DFT results

PBE predicts that a neutral single vacancy in fcc Cu (27 atoms per supercell) (remark: doubtful) has a density of electronic states g(E) within roughly 0.4 eV on either side of the Fermi level of 0.257 states/eV per atom.
PBE gives ScBSe$_3$ (No. 119) (-1.5% biaxial strain in the (001) plane, indexed on the ordered cell) a density of electronic states g(E) within roughly 0.4 eV on either side of the Fermi level of 0.233 states/eV per atom.
PBE predicts that a germanium atom occupying a silicon lattice site in hexagonal Ti$_5$Si$_3$ (dopant: Ge, 8.33%) has a density of electronic states g(E) within roughly 0.4 eV on either side of the Fermi level of 0.720 states/eV per atom.
LDA predicts that AgInOSe (No. 24) (remark: doubtful) has a density of electronic states g(E) within roughly 0.4 eV on either side of the Fermi level of 0.073 states/eV per atom.